Relaxed structures from a DFT study of the ligand transfer F* + SiCl2(CH3)2 → Cl* + SiFCl(CH3)2, which hands Cl to a top Ga atom (originally bonded to 3 N and 3 F) on GaN(0001), with three F for every four top Ga atoms

They can include metastable forms and reference structures, such as a clean host or a free molecule. Learned potentials proposed many of the starting structures, and made any amorphous part.

A slab (F12Ga64H12N64), relaxed in r2SCAN+rVV10 with the first 76 atoms held:
152
Lattice="12.7081 0 0 -6.3541 11.0056 0 0 0 27.5" pbc="T T F"
H 1.577 0.924 6
H 4.777 0.924 6
H 7.931 0.924 6
H 11.131 0.924 6
H 0 3.655 6
H 6.354 3.655 6
H -1.6 6.427 6
H 1.6 6.427 6
H 4.754 6.427 6
H 7.954 6.427 6
H -3.177 9.158 6
H 3.177 9.158 6
N 1.592 0.915 7.02
N 4.763 0.915 7.02
N 7.946 0.915 7.02
N 11.117 0.915 7.02
N 0 3.672 7.02
N 3.177 3.668 6.953
N 6.354 3.672 7.02
N 9.531 3.668 6.953
N -1.585 6.418 7.02
N 1.586 6.418 7.02
N 4.769 6.418 7.02
N 7.94 6.418 7.02
N -3.177 9.175 7.02
N 0 9.171 6.953
N 3.177 9.175 7.02
N 6.354 9.171 6.953
Ga 0 1.834 7.64
Ga 6.354 1.834 7.64
Ga 3.177 1.913 7.603
Ga 9.531 1.913 7.603
Ga -1.657 4.546 7.603
Ga 1.657 4.546 7.603
Ga 4.697 4.546 7.603
Ga 8.011 4.546 7.603
Ga -3.177 7.337 7.64
Ga 3.177 7.337 7.64
Ga 0 7.416 7.603
Ga 6.354 7.416 7.603
Ga -4.834 10.049 7.603
Ga -1.52 10.049 7.603
Ga 1.52 10.049 7.603
Ga 4.834 10.049 7.603
N 0 1.834 9.559
N 3.177 1.834 9.559
N 6.354 1.834 9.559
N 9.531 1.834 9.559
N -1.589 4.586 9.559
N 1.589 4.586 9.559
N 4.766 4.586 9.559
N 7.943 4.586 9.559
N -3.177 7.337 9.559
N 0 7.337 9.559
N 3.177 7.337 9.559
N 6.354 7.337 9.559
N -4.766 10.088 9.559
N -1.589 10.088 9.559
N 1.589 10.088 9.559
N 4.766 10.088 9.559
Ga 1.589 0.917 10.197
Ga 4.766 0.917 10.197
Ga 7.943 0.917 10.197
Ga 11.12 0.917 10.197
Ga 0 3.668 10.197
Ga 3.177 3.668 10.197
Ga 6.354 3.668 10.197
Ga 9.531 3.668 10.197
Ga -1.589 6.42 10.197
Ga 1.588 6.42 10.197
Ga 4.765 6.42 10.197
Ga 7.943 6.42 10.197
Ga -3.177 9.171 10.197
Ga 0 9.171 10.197
Ga 3.177 9.171 10.197
Ga 6.354 9.171 10.197
N 7.935 0.927 12.108
N 11.089 0.901 12.124
N -0.016 3.635 12.126
N 6.34 3.707 12.132
N -1.592 6.398 12.149
N 1.583 6.405 12.108
N 4.766 6.46 12.146
N 0.005 9.18 12.125
N 3.175 9.151 12.099
N 6.389 9.179 12.128
N 1.599 0.936 12.168
N 4.741 0.92 12.16
N 3.19 3.66 12.166
N 9.513 3.665 12.159
N 7.961 6.425 12.175
N -3.141 9.154 12.166
Ga 6.348 1.858 12.71
Ga 1.573 4.573 12.749
Ga 0.009 7.339 12.74
Ga 1.614 10.09 12.732
Ga 4.761 10.054 12.732
Ga -0.039 1.8 12.781
Ga 9.51 1.826 12.794
Ga -1.588 4.554 12.79
Ga 4.752 4.637 12.799
Ga 7.931 4.587 12.827
Ga 3.139 7.342 12.793
Ga 6.37 7.36 12.807
Ga -4.728 10.096 12.783
Ga -1.556 10.093 12.825
Ga 3.177 1.845 12.888
Ga -3.151 7.324 12.851
N 6.38 1.904 14.597
N 1.534 4.551 14.645
N 0.017 7.36 14.65
N 4.758 9.99 14.626
N 1.663 10.109 14.628
N -0.141 1.75 14.713
N 3.059 7.341 14.705
N -4.671 10.105 14.716
N 9.473 1.807 14.758
N -1.579 4.507 14.755
N 7.908 4.575 14.811
N 4.747 4.728 14.757
N 6.395 7.402 14.774
N -1.485 10.104 14.809
N -3.094 7.295 14.863
N 3.188 1.855 14.973
Ga 10.991 0.747 15.332
Ga 7.867 0.869 15.286
Ga 0.047 3.578 15.342
Ga 6.256 3.679 15.316
Ga -1.438 6.335 15.304
Ga 4.7 6.613 15.349
Ga 0.169 9.158 15.309
Ga 6.382 9.282 15.304
Ga 1.455 0.931 15.442
Ga 4.922 0.968 15.407
Ga 9.512 3.635 15.383
Ga 3.146 3.815 15.437
Ga 1.537 6.349 15.425
Ga 7.949 6.425 15.428
Ga -3.099 9.188 15.393
Ga 3.174 9.154 15.487
F -6.222 10.823 16.64
F 6.528 0.376 16.652
F 1.118 2.759 16.723
F 2.89 5.304 16.701
F -0.087 5.792 16.664
F 4.531 8.057 16.691
F 1.399 8.514 16.677
F 3.441 10.85 16.663
F 5.295 2.973 16.764
F 9.7 3.502 17.135
F -3.113 9.466 17.141
F 7.712 6.387 17.175

A slab (C2Cl2F12Ga64H18N64Si), relaxed in r2SCAN+rVV10 with the first 76 atoms held:
163
Lattice="12.7081 0 0 -6.3541 11.0056 0 0 0 27.5" pbc="T T F"
H 1.577 0.924 6
H 4.777 0.924 6
H 7.931 0.924 6
H 11.131 0.924 6
H 0 3.655 6
H 6.354 3.655 6
H -1.6 6.427 6
H 1.6 6.427 6
H 4.754 6.427 6
H 7.954 6.427 6
H -3.177 9.158 6
H 3.177 9.158 6
N 1.592 0.915 7.02
N 4.763 0.915 7.02
N 7.946 0.915 7.02
N 11.117 0.915 7.02
N 0 3.672 7.02
N 3.177 3.668 6.953
N 6.354 3.672 7.02
N 9.531 3.668 6.953
N -1.585 6.418 7.02
N 1.586 6.418 7.02
N 4.769 6.418 7.02
N 7.94 6.418 7.02
N -3.177 9.175 7.02
N 0 9.171 6.953
N 3.177 9.175 7.02
N 6.354 9.171 6.953
Ga 0 1.834 7.64
Ga 6.354 1.834 7.64
Ga 3.177 1.913 7.603
Ga 9.531 1.913 7.603
Ga -1.657 4.546 7.603
Ga 1.657 4.546 7.603
Ga 4.697 4.546 7.603
Ga 8.011 4.546 7.603
Ga -3.177 7.337 7.64
Ga 3.177 7.337 7.64
Ga 0 7.416 7.603
Ga 6.354 7.416 7.603
Ga -4.834 10.049 7.603
Ga -1.52 10.049 7.603
Ga 1.52 10.049 7.603
Ga 4.834 10.049 7.603
N 0 1.834 9.559
N 3.177 1.834 9.559
N 6.354 1.834 9.559
N 9.531 1.834 9.559
N -1.589 4.586 9.559
N 1.589 4.586 9.559
N 4.766 4.586 9.559
N 7.943 4.586 9.559
N -3.177 7.337 9.559
N 0 7.337 9.559
N 3.177 7.337 9.559
N 6.354 7.337 9.559
N -4.766 10.088 9.559
N -1.589 10.088 9.559
N 1.589 10.088 9.559
N 4.766 10.088 9.559
Ga 1.589 0.917 10.197
Ga 4.766 0.917 10.197
Ga 7.943 0.917 10.197
Ga 11.12 0.917 10.197
Ga 0 3.668 10.197
Ga 3.177 3.668 10.197
Ga 6.354 3.668 10.197
Ga 9.531 3.668 10.197
Ga -1.589 6.42 10.197
Ga 1.588 6.42 10.197
Ga 4.765 6.42 10.197
Ga 7.943 6.42 10.197
Ga -3.177 9.171 10.197
Ga 0 9.171 10.197
Ga 3.177 9.171 10.197
Ga 6.354 9.171 10.197
N 1.562 0.914 12.122
N 4.773 0.917 12.125
N 7.942 0.899 12.131
N 11.116 0.921 12.138
N 3.189 3.68 12.142
N 6.36 3.667 12.115
N 9.538 3.662 12.13
N 4.768 6.413 12.141
N 7.948 6.46 12.116
N 3.177 9.159 12.141
N 6.35 9.178 12.14
N 0.003 3.673 12.166
N -1.597 6.409 12.154
N 1.587 6.407 12.158
N -3.166 9.187 12.152
N -0.011 9.165 12.16
Ga 3.159 1.826 12.713
Ga 7.949 4.619 12.702
Ga -0.01 1.836 12.814
Ga 6.364 1.836 12.752
Ga 9.522 1.828 12.777
Ga -1.599 4.575 12.829
Ga 1.602 4.57 12.831
Ga 4.791 4.582 12.792
Ga -0.009 7.322 12.804
Ga 3.182 7.322 12.793
Ga 6.35 7.347 12.794
Ga -3.173 7.353 12.81
Ga -4.77 10.091 12.799
Ga -1.588 10.108 12.815
Ga 1.587 10.073 12.779
Ga 4.766 10.094 12.783
N 3.136 1.8 14.61
N 7.943 4.672 14.588
N 6.378 1.841 14.671
N 9.496 1.822 14.717
N 3.19 7.318 14.736
N -3.169 7.378 14.745
N 6.338 7.355 14.727
N -4.775 10.093 14.737
N 1.594 10.057 14.744
N 4.745 10.098 14.73
N -0.023 1.826 14.752
N -1.638 4.545 14.805
N 1.652 4.536 14.82
N 4.843 4.559 14.759
N -0.01 7.319 14.756
N -1.563 10.163 14.815
Ga 4.755 1.055 15.304
Ga 3.293 3.57 15.301
Ga 6.484 3.649 15.323
Ga 9.397 3.653 15.29
Ga 7.941 6.46 15.345
Ga 3.188 9.148 15.278
Ga 0 9.162 15.327
Ga 1.572 0.915 15.364
Ga 7.926 0.922 15.377
Ga 11.097 0.928 15.382
Ga -0.007 3.642 15.449
Ga -1.622 6.405 15.419
Ga 1.603 6.392 15.39
Ga 4.795 6.408 15.397
Ga -3.189 9.202 15.409
Ga 6.35 9.179 15.371
F 4.566 2.519 16.629
F 7.942 3.202 16.627
F 7.413 0.554 17.041
F 10.802 1.019 17.116
F 1.891 1.17 17.072
F 7.816 6.117 17.062
F 4.59 6.165 17.127
F 1.601 6.589 17.141
F 6.204 9.197 17.12
F 0.021 3.71 17.193
F -1.666 6.388 17.168
F -3.061 9.303 17.155
Cl -0.2 9.003 17.718
Cl 3.308 9.175 17.672
Si 1.567 9.121 18.907
H 8.071 0.553 19.173
H 1.593 6.702 19.303
C 1.549 10.705 19.826
C 1.635 7.598 19.917
H 0.583 10.824 20.323
H 2.562 7.602 20.496
H 0.793 7.603 20.613
H 2.329 10.67 20.59

A slab (C2Cl2F12Ga64H18N64Si), relaxed in r2SCAN+rVV10 with the first 76 atoms held:
163
Lattice="12.7081 0 0 -6.3541 11.0056 0 0 0 27.5" pbc="T T F"
H 1.577 0.924 6
H 4.777 0.924 6
H 7.931 0.924 6
H 11.131 0.924 6
H 0 3.655 6
H 6.354 3.655 6
H -1.6 6.427 6
H 1.6 6.427 6
H 4.754 6.427 6
H 7.954 6.427 6
H -3.177 9.158 6
H 3.177 9.158 6
N 1.592 0.915 7.02
N 4.763 0.915 7.02
N 7.946 0.915 7.02
N 11.117 0.915 7.02
N 0 3.672 7.02
N 3.177 3.668 6.953
N 6.354 3.672 7.02
N 9.531 3.668 6.953
N -1.585 6.418 7.02
N 1.586 6.418 7.02
N 4.769 6.418 7.02
N 7.94 6.418 7.02
N -3.177 9.175 7.02
N 0 9.171 6.953
N 3.177 9.175 7.02
N 6.354 9.171 6.953
Ga 0 1.834 7.64
Ga 6.354 1.834 7.64
Ga 3.177 1.913 7.603
Ga 9.531 1.913 7.603
Ga -1.657 4.546 7.603
Ga 1.657 4.546 7.603
Ga 4.697 4.546 7.603
Ga 8.011 4.546 7.603
Ga -3.177 7.337 7.64
Ga 3.177 7.337 7.64
Ga 0 7.416 7.603
Ga 6.354 7.416 7.603
Ga -4.834 10.049 7.603
Ga -1.52 10.049 7.603
Ga 1.52 10.049 7.603
Ga 4.834 10.049 7.603
N 0 1.834 9.559
N 3.177 1.834 9.559
N 6.354 1.834 9.559
N 9.531 1.834 9.559
N -1.589 4.586 9.559
N 1.589 4.586 9.559
N 4.766 4.586 9.559
N 7.943 4.586 9.559
N -3.177 7.337 9.559
N 0 7.337 9.559
N 3.177 7.337 9.559
N 6.354 7.337 9.559
N -4.766 10.088 9.559
N -1.589 10.088 9.559
N 1.589 10.088 9.559
N 4.766 10.088 9.559
Ga 1.589 0.917 10.197
Ga 4.766 0.917 10.197
Ga 7.943 0.917 10.197
Ga 11.12 0.917 10.197
Ga 0 3.668 10.197
Ga 3.177 3.668 10.197
Ga 6.354 3.668 10.197
Ga 9.531 3.668 10.197
Ga -1.589 6.42 10.197
Ga 1.588 6.42 10.197
Ga 4.765 6.42 10.197
Ga 7.943 6.42 10.197
Ga -3.177 9.171 10.197
Ga 0 9.171 10.197
Ga 3.177 9.171 10.197
Ga 6.354 9.171 10.197
N 1.609 0.896 12.134
N 4.764 0.938 12.083
N 7.941 0.904 12.119
N 11.153 0.912 12.135
N 3.161 3.697 12.123
N 6.332 3.681 12.135
N 4.764 6.433 12.146
N 1.578 6.461 12.138
N -3.173 9.136 12.128
N 0.001 9.179 12.138
N -0.01 3.651 12.157
N 9.52 3.667 12.16
N -1.579 6.388 12.176
N 7.946 6.408 12.156
N 3.177 9.191 12.155
N 6.361 9.168 12.154
Ga 6.346 1.83 12.735
Ga 9.539 1.807 12.737
Ga 3.196 1.853 12.737
Ga 1.571 4.622 12.741
Ga -1.599 10.121 12.719
Ga 0.042 1.81 12.799
Ga 4.742 4.599 12.795
Ga 7.915 4.573 12.811
Ga -3.166 7.31 12.823
Ga 6.362 7.336 12.812
Ga -0.019 7.365 12.833
Ga 3.179 7.354 12.788
Ga -4.74 10.064 12.796
Ga 1.573 10.094 12.812
Ga 4.78 10.091 12.8
Ga -1.596 4.551 12.858
N 9.553 1.737 14.643
N 6.34 1.814 14.618
N 3.225 1.899 14.634
N -1.638 10.203 14.592
N 1.549 4.684 14.663
N 3.182 7.377 14.735
N 0.112 1.761 14.764
N 7.865 4.533 14.789
N 4.695 4.61 14.759
N -3.164 7.29 14.774
N 6.362 7.332 14.761
N -0.036 7.421 14.798
N -4.709 10.038 14.754
N 1.565 10.1 14.807
N 4.783 10.09 14.77
N -1.608 4.464 14.881
Ga 1.78 0.873 15.342
Ga 11.165 0.93 15.346
Ga 7.881 0.981 15.344
Ga 9.415 3.512 15.332
Ga 0.113 3.598 15.345
Ga 6.226 3.566 15.346
Ga 3.076 3.664 15.305
Ga 1.562 6.492 15.342
Ga -3.06 9.163 15.33
Ga 3.169 9.191 15.303
Ga 4.758 6.439 15.386
Ga 7.936 6.391 15.402
Ga 6.392 9.162 15.389
Ga -0.165 9.312 15.401
Ga 4.766 0.969 15.458
Ga -1.58 6.401 15.489
F 6.212 0.008 16.641
F 8.152 2.49 16.648
F 1.651 3.09 16.646
F 3.12 0.344 16.675
F 5.044 2.71 16.671
F -1.749 8.744 16.692
F 11.096 1.553 17.017
F 8.105 6.247 17.149
F 1.768 6.432 17.104
F 4.783 6.357 17.148
F 6.468 9.425 17.133
F -1.211 5.995 17.171
Cl 3.292 9.538 17.636
H 0.213 7.693 18.247
H 0.096 9.455 18.584
H 3.138 6.328 18.944
C 0.456 8.491 18.949
Si 2.243 8.556 19.346
C 3.222 7.064 19.74
H 4.272 7.321 19.876
H -0.081 8.283 19.88
H 2.838 6.645 20.674
Cl 2.579 10.016 20.732

A slab (C2Cl2F12Ga64H18N64Si), relaxed in r2SCAN+rVV10 with the first 76 atoms held:
163
Lattice="12.7081 0 0 -6.3541 11.0056 0 0 0 27.5" pbc="T T F"
H 1.577 0.924 6
H 4.777 0.924 6
H 7.931 0.924 6
H 11.131 0.924 6
H 0 3.655 6
H 6.354 3.655 6
H -1.6 6.427 6
H 1.6 6.427 6
H 4.754 6.427 6
H 7.954 6.427 6
H -3.177 9.158 6
H 3.177 9.158 6
N 1.592 0.915 7.02
N 4.763 0.915 7.02
N 7.946 0.915 7.02
N 11.117 0.915 7.02
N 0 3.672 7.02
N 3.177 3.668 6.953
N 6.354 3.672 7.02
N 9.531 3.668 6.953
N -1.585 6.418 7.02
N 1.586 6.418 7.02
N 4.769 6.418 7.02
N 7.94 6.418 7.02
N -3.177 9.175 7.02
N 0 9.171 6.953
N 3.177 9.175 7.02
N 6.354 9.171 6.953
Ga 0 1.834 7.64
Ga 6.354 1.834 7.64
Ga 3.177 1.913 7.603
Ga 9.531 1.913 7.603
Ga -1.657 4.546 7.603
Ga 1.657 4.546 7.603
Ga 4.697 4.546 7.603
Ga 8.011 4.546 7.603
Ga -3.177 7.337 7.64
Ga 3.177 7.337 7.64
Ga 0 7.416 7.603
Ga 6.354 7.416 7.603
Ga -4.834 10.049 7.603
Ga -1.52 10.049 7.603
Ga 1.52 10.049 7.603
Ga 4.834 10.049 7.603
N 0 1.834 9.559
N 3.177 1.834 9.559
N 6.354 1.834 9.559
N 9.531 1.834 9.559
N -1.589 4.586 9.559
N 1.589 4.586 9.559
N 4.766 4.586 9.559
N 7.943 4.586 9.559
N -3.177 7.337 9.559
N 0 7.337 9.559
N 3.177 7.337 9.559
N 6.354 7.337 9.559
N -4.766 10.088 9.559
N -1.589 10.088 9.559
N 1.589 10.088 9.559
N 4.766 10.088 9.559
Ga 1.589 0.917 10.197
Ga 4.766 0.917 10.197
Ga 7.943 0.917 10.197
Ga 11.12 0.917 10.197
Ga 0 3.668 10.197
Ga 3.177 3.668 10.197
Ga 6.354 3.668 10.197
Ga 9.531 3.668 10.197
Ga -1.589 6.42 10.197
Ga 1.588 6.42 10.197
Ga 4.765 6.42 10.197
Ga 7.943 6.42 10.197
Ga -3.177 9.171 10.197
Ga 0 9.171 10.197
Ga 3.177 9.171 10.197
Ga 6.354 9.171 10.197
N 1.56 0.919 12.138
N 4.782 0.921 12.115
N 11.104 0.925 12.145
N -0.023 3.664 12.12
N 3.161 3.653 12.085
N 6.354 3.667 12.136
N 9.489 3.666 12.142
N 1.627 6.408 12.136
N 4.786 6.432 12.128
N 0.021 9.149 12.135
N 7.923 0.912 12.155
N -1.579 6.436 12.152
N 7.977 6.433 12.175
N -3.183 9.176 12.164
N 3.179 9.165 12.152
N 6.362 9.181 12.156
Ga 3.178 1.832 12.725
Ga -1.623 4.579 12.738
Ga 1.591 4.554 12.741
Ga 4.735 4.573 12.716
Ga -1.562 10.094 12.74
Ga -0.024 1.847 12.799
Ga 6.342 1.847 12.824
Ga 9.507 1.836 12.807
Ga 7.913 4.597 12.845
Ga 0.045 7.314 12.786
Ga 3.209 7.328 12.799
Ga 6.376 7.342 12.805
Ga -4.769 10.11 12.821
Ga 1.587 10.085 12.8
Ga 4.766 10.097 12.784
Ga -3.146 7.355 12.865
N 3.18 1.824 14.608
N 1.579 4.503 14.643
N 4.639 4.567 14.589
N -1.496 10.112 14.646
N -1.668 4.566 14.652
N 0.131 7.276 14.744
N 6.38 7.352 14.747
N 4.762 10.107 14.733
N 9.485 1.83 14.755
N -0.054 1.877 14.759
N 6.317 1.86 14.788
N 7.857 4.601 14.819
N 3.249 7.328 14.781
N 1.598 10.068 14.771
N -4.77 10.154 14.822
N -3.068 7.395 14.885
Ga 4.69 0.937 15.348
Ga 1.607 1.065 15.348
Ga -0.034 3.752 15.305
Ga -1.448 6.348 15.329
Ga 4.836 6.31 15.32
Ga 0.008 9.125 15.338
Ga 3.208 9.167 15.301
Ga 7.9 0.924 15.394
Ga 11.083 0.937 15.383
Ga 3.145 3.606 15.44
Ga 6.155 3.732 15.408
Ga 9.466 3.669 15.369
Ga 1.708 6.266 15.357
Ga 6.35 9.181 15.373
Ga -3.091 9.33 15.356
Ga 7.954 6.445 15.49
F 4.629 2.871 16.627
F -0.206 5.297 16.628
F 1.762 2.512 16.671
F 5.845 5.359 16.688
F 2.836 5.471 16.707
F -2.853 10.917 16.655
F -0.567 8.804 17
F 7.676 0.86 17.145
F 11.2 0.92 17.143
F 9.663 3.859 17.11
F 6.146 9.175 17.136
F 8.148 6.889 17.188
Cl 2.791 9.053 17.62
H 5.888 7.283 18.46
H 4.387 6.352 18.74
H 5.671 10.508 18.984
C 5.034 7.143 19.123
Si 4.1 8.694 19.394
C 4.927 10.286 19.745
H 10.555 0.094 19.776
H 5.407 6.816 20.098
Cl 2.598 8.359 20.736
H 5.408 10.206 20.724

A slab (F12Ga64H12N64), relaxed in r2SCAN+rVV10 with the first 76 atoms held:
152
Lattice="12.7081 0 0 -6.3541 11.0056 0 0 0 27.5" pbc="T T F"
H 1.577 0.924 6
H 4.777 0.924 6
H 7.931 0.924 6
H 11.131 0.924 6
H 0 3.655 6
H 6.354 3.655 6
H -1.6 6.427 6
H 1.6 6.427 6
H 4.754 6.427 6
H 7.954 6.427 6
H -3.177 9.158 6
H 3.177 9.158 6
N 1.592 0.915 7.02
N 4.763 0.915 7.02
N 7.946 0.915 7.02
N 11.117 0.915 7.02
N 0 3.672 7.02
N 3.177 3.668 6.953
N 6.354 3.672 7.02
N 9.531 3.668 6.953
N -1.585 6.418 7.02
N 1.586 6.418 7.02
N 4.769 6.418 7.02
N 7.94 6.418 7.02
N -3.177 9.175 7.02
N 0 9.171 6.953
N 3.177 9.175 7.02
N 6.354 9.171 6.953
Ga 0 1.834 7.64
Ga 6.354 1.834 7.64
Ga 3.177 1.913 7.603
Ga 9.531 1.913 7.603
Ga -1.657 4.546 7.603
Ga 1.657 4.546 7.603
Ga 4.697 4.546 7.603
Ga 8.011 4.546 7.603
Ga -3.177 7.337 7.64
Ga 3.177 7.337 7.64
Ga 0 7.416 7.603
Ga 6.354 7.416 7.603
Ga -4.834 10.049 7.603
Ga -1.52 10.049 7.603
Ga 1.52 10.049 7.603
Ga 4.834 10.049 7.603
N 0 1.834 9.559
N 3.177 1.834 9.559
N 6.354 1.834 9.559
N 9.531 1.834 9.559
N -1.589 4.586 9.559
N 1.589 4.586 9.559
N 4.766 4.586 9.559
N 7.943 4.586 9.559
N -3.177 7.337 9.559
N 0 7.337 9.559
N 3.177 7.337 9.559
N 6.354 7.337 9.559
N -4.766 10.088 9.559
N -1.589 10.088 9.559
N 1.589 10.088 9.559
N 4.766 10.088 9.559
Ga 1.589 0.917 10.197
Ga 4.766 0.917 10.197
Ga 7.943 0.917 10.197
Ga 11.12 0.917 10.197
Ga 0 3.668 10.197
Ga 3.177 3.668 10.197
Ga 6.354 3.668 10.197
Ga 9.531 3.668 10.197
Ga -1.589 6.42 10.197
Ga 1.588 6.42 10.197
Ga 4.765 6.42 10.197
Ga 7.943 6.42 10.197
Ga -3.177 9.171 10.197
Ga 0 9.171 10.197
Ga 3.177 9.171 10.197
Ga 6.354 9.171 10.197
N 7.926 0.932 12.114
N 11.088 0.902 12.128
N -0.015 3.631 12.124
N 6.342 3.71 12.135
N -1.589 6.399 12.146
N 1.586 6.405 12.106
N 4.766 6.454 12.149
N 0.012 9.177 12.12
N 3.175 9.154 12.101
N 6.385 9.178 12.128
N 1.597 0.936 12.172
N 4.741 0.921 12.164
N 3.191 3.657 12.169
N 9.516 3.666 12.155
N 7.962 6.43 12.17
N -3.143 9.152 12.156
Ga 6.343 1.868 12.729
Ga 1.571 4.573 12.742
Ga 0.013 7.337 12.739
Ga 1.615 10.095 12.736
Ga 4.761 10.055 12.737
Ga -0.04 1.8 12.791
Ga 9.505 1.829 12.793
Ga -1.585 4.554 12.786
Ga 4.754 4.632 12.813
Ga 7.937 4.593 12.824
Ga -3.148 7.325 12.845
Ga 3.142 7.342 12.793
Ga 6.369 7.357 12.808
Ga -4.73 10.092 12.777
Ga -1.555 10.083 12.801
Ga 3.175 1.844 12.886
N 6.349 1.922 14.627
N 1.525 4.553 14.634
N 0.025 7.357 14.648
N 4.76 9.994 14.634
N 1.661 10.121 14.634
N -0.141 1.747 14.728
N -1.574 4.511 14.743
N 3.062 7.344 14.704
N -4.674 10.096 14.703
N 9.458 1.814 14.758
N 7.932 4.594 14.795
N 4.743 4.711 14.775
N 6.393 7.395 14.776
N -1.485 10.074 14.768
N -3.084 7.301 14.852
N 3.191 1.847 15.009
Ga 10.975 0.755 15.331
Ga 7.845 0.882 15.291
Ga -1.434 6.335 15.3
Ga 0.173 9.153 15.302
Ga 6.382 9.276 15.306
Ga 4.909 0.905 15.363
Ga 0.04 3.583 15.352
Ga 9.52 3.643 15.381
Ga 6.298 3.716 15.357
Ga 3.12 3.823 15.423
Ga 1.54 6.35 15.426
Ga 7.962 6.435 15.423
Ga 4.696 6.605 15.355
Ga -3.102 9.184 15.379
Ga 1.45 0.908 15.457
Ga 3.174 9.156 15.493
F 6.459 0.344 16.638
F 1.107 2.813 16.736
F 2.861 5.32 16.695
F -0.097 5.793 16.662
F 4.532 8.057 16.691
F 1.412 8.515 16.673
F -6.17 10.813 16.655
F 3.45 10.86 16.67
F 5.76 3.294 17.008
F 9.782 3.498 17.123
F -3.078 9.575 17.108
F 7.811 6.481 17.175

A slab (ClF11Ga64H12N64), relaxed in r2SCAN+rVV10 with the first 76 atoms held:
152
Lattice="12.7081 0 0 -6.3541 11.0056 0 0 0 27.5" pbc="T T F"
H 1.577 0.924 6
H 4.777 0.924 6
H 7.931 0.924 6
H 11.131 0.924 6
H 0 3.655 6
H 6.354 3.655 6
H -1.6 6.427 6
H 1.6 6.427 6
H 4.754 6.427 6
H 7.954 6.427 6
H -3.177 9.158 6
H 3.177 9.158 6
N 1.592 0.915 7.02
N 4.763 0.915 7.02
N 7.946 0.915 7.02
N 11.117 0.915 7.02
N 0 3.672 7.02
N 3.177 3.668 6.953
N 6.354 3.672 7.02
N 9.531 3.668 6.953
N -1.585 6.418 7.02
N 1.586 6.418 7.02
N 4.769 6.418 7.02
N 7.94 6.418 7.02
N -3.177 9.175 7.02
N 0 9.171 6.953
N 3.177 9.175 7.02
N 6.354 9.171 6.953
Ga 0 1.834 7.64
Ga 6.354 1.834 7.64
Ga 3.177 1.913 7.603
Ga 9.531 1.913 7.603
Ga -1.657 4.546 7.603
Ga 1.657 4.546 7.603
Ga 4.697 4.546 7.603
Ga 8.011 4.546 7.603
Ga -3.177 7.337 7.64
Ga 3.177 7.337 7.64
Ga 0 7.416 7.603
Ga 6.354 7.416 7.603
Ga -4.834 10.049 7.603
Ga -1.52 10.049 7.603
Ga 1.52 10.049 7.603
Ga 4.834 10.049 7.603
N 0 1.834 9.559
N 3.177 1.834 9.559
N 6.354 1.834 9.559
N 9.531 1.834 9.559
N -1.589 4.586 9.559
N 1.589 4.586 9.559
N 4.766 4.586 9.559
N 7.943 4.586 9.559
N -3.177 7.337 9.559
N 0 7.337 9.559
N 3.177 7.337 9.559
N 6.354 7.337 9.559
N -4.766 10.088 9.559
N -1.589 10.088 9.559
N 1.589 10.088 9.559
N 4.766 10.088 9.559
Ga 1.589 0.917 10.197
Ga 4.766 0.917 10.197
Ga 7.943 0.917 10.197
Ga 11.12 0.917 10.197
Ga 0 3.668 10.197
Ga 3.177 3.668 10.197
Ga 6.354 3.668 10.197
Ga 9.531 3.668 10.197
Ga -1.589 6.42 10.197
Ga 1.588 6.42 10.197
Ga 4.765 6.42 10.197
Ga 7.943 6.42 10.197
Ga -3.177 9.171 10.197
Ga 0 9.171 10.197
Ga 3.177 9.171 10.197
Ga 6.354 9.171 10.197
N 1.593 0.925 12.109
N 4.732 0.884 12.145
N 11.112 0.936 12.131
N -0.001 3.673 12.082
N 3.186 3.664 12.147
N 6.319 3.661 12.135
N 9.515 3.669 12.114
N -1.568 6.418 12.147
N 1.605 6.443 12.122
N 7.944 6.431 12.144
N -3.16 9.126 12.147
N 6.344 9.182 12.135
N 7.933 0.912 12.153
N 4.784 6.408 12.168
N 0.015 9.181 12.19
N 3.191 9.193 12.172
Ga 6.314 1.82 12.739
Ga 0.009 1.86 12.728
Ga -1.584 4.559 12.746
Ga 1.573 4.59 12.722
Ga 7.921 4.583 12.744
Ga -4.753 10.089 12.716
Ga 3.158 1.836 12.809
Ga 9.524 1.854 12.776
Ga -3.161 7.287 12.831
Ga 0.022 7.332 12.819
Ga 3.198 7.34 12.787
Ga 6.365 7.362 12.831
Ga -1.601 10.062 12.834
Ga 1.605 10.098 12.848
Ga 4.791 10.127 12.818
Ga 4.748 4.577 12.858
N 0.033 1.896 14.613
N -1.588 4.49 14.637
N 1.522 4.603 14.597
N 7.894 4.555 14.642
N -4.706 10.121 14.606
N 6.254 1.792 14.652
N 9.509 1.874 14.734
N 3.22 7.353 14.719
N 3.129 1.838 14.775
N -3.123 7.215 14.826
N 0.056 7.323 14.787
N 6.389 7.42 14.774
N -1.631 10.024 14.836
N 4.823 10.204 14.797
N 4.728 4.541 14.896
N 1.64 10.138 14.906
Ga 1.502 0.922 15.299
Ga 7.891 1.061 15.289
Ga 11.185 1.091 15.326
Ga 6.397 3.613 15.34
Ga 1.665 6.345 15.335
Ga -3.278 9.066 15.298
Ga 4.698 0.895 15.364
Ga 0.008 3.674 15.45
Ga 2.991 3.698 15.408
Ga 9.511 3.74 15.365
Ga -1.485 6.245 15.364
Ga 0.01 9.149 15.436
Ga 3.301 9.167 15.353
Ga 7.908 6.321 15.466
Ga 4.838 6.437 15.462
Ga 6.474 9.28 15.457
F 7.645 2.585 16.64
F 0.397 0.054 16.662
F 11.251 2.456 16.689
F 1.555 3.012 16.655
F 9.422 5.14 16.69
F -0.286 5.378 16.675
F 2.8 5.574 16.694
F 6.505 5.691 16.712
F -4.557 8.593 16.701
F 4.759 1.134 17.118
F 0.063 9.018 17.198
Cl 4.468 8.404 17.268
